Computed values

Compound; Case; Functional; Remark; Proportion of Sc 4s character in the extra electron's orbital in the optimised anion structure [%]; Proportion of Sc 3d character in the extra electron's orbital in the optimised anion structure [%]; Proportion of H 1s character in the extra electron's orbital in the optimised anion structure [%]; Excess-electron orbital weight outside the occupied free-atom shells (relaxed anion) [%]; r.m.s. radius of the attached electron's orbital in the geometry-optimised anion [Å]
gaseous ScH2; name: scandium dihydride; ωB97M-V//ωB97X-D3(BJ); spin-contaminated; 41; 14; 10; 35; 2.6